- LiHoGe (P-62m): r2SCAN imaginary dielectric function ε2 (interband only) at 0.5 eV 13, imaginary dielectric function ε2 (interband only) at 0.75 eV 8.2, imaginary dielectric function ε2 (interband only) at 1 eV 10, imaginary dielectric function ε2 (interband only) at 1.25 eV 13, imaginary dielectric function ε2 (interband only) at 1.5 eV 16, imaginary dielectric function ε2 (interband only) at 2 eV 22
- Nd3Pt2 (R-3): r2SCAN CIE L* 79, color coordinate a* 1, colour coordinate b* 11, C*ab 11
- Zr6GaSn2 (P-62m): r2SCAN DOS at the Fermi level (SOC included) 0.69 per eV per atom
- Na2BiGaBr6 (R3): r²SCAN shifted to the HSE06 gap with spin–orbit coupling n(E ⊥ c) at 589 nm 2.51, c-axis refractive index at 589 nm 2.54
- Cs2TlAsBr6 (Fm-3m): r²SCAN+rVV10 highest-frequency Br NQR line 120 MHz
- LaYCo2Sn2C (Cm): r2SCAN nearest-neighbour Co–C distance 1.71 Å, nearest-neighbour Co–Sn distance 2.51 Å, nearest-neighbour Y–C distance 2.67 Å, nearest-neighbour La–C distance 2.81 Å
- Ba5Sb2O9(O2) (C2/c): r2SCAN 5p-projected electron count per Ba site in the occupied bands 5.9, mean energy of the filled barium 5p states measured from the valence band edge -11.40 eV, 5s-projected electron count per Sb site in the occupied bands 0.7, mean energy of the filled antimony 5s states measured from the valence band edge -7.91 eV, 5p-projected electron count per Sb site in the occupied bands 1.1, mean energy of the filled antimony 5p states measured from the valence band edge -4.64 eV
- MnRhIr2 (I4/mmm): r2SCAN formation enthalpy -0.2 eV atom⁻¹
- Y2OI3 (C2/m): r²SCAN+rVV10 C11 23.4 GPa, C12 7.6 GPa, C13 9.7 GPa, C22 87.2 GPa, C23 10.1 GPa, C33 25.7 GPa
- Ra2MgReO6 (Fm-3m): r2SCAN nearest-neighbour Re–O distance 1.94 Å, nearest-neighbour Mg–O distance 2.17 Å, nearest-neighbour Ra–O distance 2.91 Å
- Cu2Fe3P6TeO24 (P1): r²SCAN+U formation enthalpy -2.0 eV atom⁻¹
- Sr(NH2)2 (I41/amd): GW (G0W0 from r²SCAN) calculated electronic band gap 5.2 eV
- Sm3NiGaS7 (P6_3): r2SCAN VB1–VB2 splitting in the spin channel of the VBM 0.00 eV
- BaMn3(CO3)4 (R32): r²SCAN+U shifted to the HSE06 gap static index of refraction (electronic only) 1.71, ε_inf 2.93, index of refraction at 589 nm 1.73, zero-frequency electronic birefringence Δn(0) 0.171, birefringence at a wavelength of 589 nm 0.182, Abbe's number 50
- Y4PtSe2S (P2/m): r2SCAN C44 54.0 GPa, C55 45.0 GPa, C66 43.1 GPa, C15 -12.4 GPa, C25 19.7 GPa, C35 -0.3 GPa
- RhF4 (Cmmm): r²SCAN+rVV10 average Bader volume of Rh 10.7 Å³, average Bader volume of F 12.7 Å³